When a neutral W-on-Al antisite (next to 8 Al, 2 Nb and 2 Ta) in TaNbWAl9 in Fmm2 (36-atom cell, from the pure elements) is calculated with r2SCAN, the E_f is 1.9 eV.

When the Bi_S defect (5-fold site) in BaLaAgS₃ in Cmcm (substitution level 1/18) is calculated with optB88-vdW (remark: doubtful), the computed largest eigenvalue gap in the neighborhood of the Fermi level is 0.753 eV and the computed occupied-unoccupied gap is 0.000 eV.

When TiAuZn₂ in Fm3̄m is calculated with PBEsol, the volume is 15 Å³/atom.

We ran HISS on LaNbPO (100) in P4/nmm (film 12.0 angstroms in thickness) and found that its average DOS within approximately ±0.2 eV of the Fermi level is 0.243 states/eV per atom.

When ScVO3 in R-3 is calculated with PBEsol, the v_t (polycrystal) is 3.548 km s⁻¹ and the Debye temperature from elastic constants is 541.7 K.

We ran r2SCAN on the Cd_Mn defect in Mn₂CoPtNi₂Al₂ in P4̄m2 (substitution level 1/8) (remark: doubtful: it relaxed to a cell whose proportions differ from the given one's by over 8%) and found that its average DOS within approximately ±0.4 eV of the Fermi level is 0.332 states/eV per atom, its spin polarization ratio near the Fermi energy is 2.54 %, its total magnetization of the cell is 36.54 Bohr magnetons and its maximum spin magnetic moment on a single atom is 3.732 Bohr magnetons.

When the (100) surface of Fe2Ge in I4/mmm (7.6 Å film) is calculated with HISS, the work function φ is 3.8 eV.

We ran HISS on a (010) thin film of Mg₂PtAg₃O₆ (thickness ≈ 14 Å, indexed as {11-20} in the underlying hexagonal cell, Ba substituted for the outermost Mg) and found that its work function φ is 3.5 eV.

When an isolated sheet of MoSSe in R3m (number of layers: 4) is calculated with rVV10 (remark: doubtful), the valence band maximum below the vacuum level is 4.6 eV.

We ran LDA on Si substituting for Ru in Ru2Al3 in I4/mmm (1 in 10) and found that its average DOS within approximately ±0.4 eV of the Fermi level is 0.317 states/eV per atom.

We ran r2SCAN on Ge₃C in Imm2 and found that its average bond length from C to its 4 closest atoms is 2.048 Å.

We ran vdW-DF2 on the Sb_Te defect (site 1 of 4) in Cd₆HgSe₃Te₄ in Imm2 (substitution level 1/8) (remark: doubtful: it includes the strain energy of another functional's geometry) and found that its energy of substitution is 1.4 eV.

When Fr₂NaFeCl₆ (110) in Fm3̄m (film 11.0 angstroms in thickness) is calculated with r2SCAN+rVV10, the net magnetization is 0.5 μB/atom.

When the (100) surface of Ni6SnTe2 in I4mm (7.5 Å film) is calculated with optB88-vdW (remark: doubtful: it includes the strain energy of another functional's geometry), the E_surf is 1.1 J/m^2.

We ran r2SCAN on the Hg_Al defect (site 2 of 3) in Ti₄MoAl₃ in P4/mmm (substitution level 1/12) and found that its length of lattice vector a is 4.355 Å, its c-axis length is 6.779 Å, its avg. dopant–NN distance (12 neighbors) is 2.878 Å and its change in average atomic volume is 0.810 %.

We ran HSE06 on the Irᵢ[0] defect in Rh₃IrGe₄ in Pm (supercell size: 32 atoms, reference: pure elements) (remark: doubtful: it includes the strain energy of another functional's geometry) and found that its E_f is 1.7 eV.